r2SCAN+U gives the (11-2) facet of monoclinic MnFeF5 in C2/c (top layer 2 F, then F) an atom-projected moment m of the Mn atoms closest to the surface of 4.15 μB and an atom-projected moment m of the Fe atoms closest to the surface of 4.00 μB.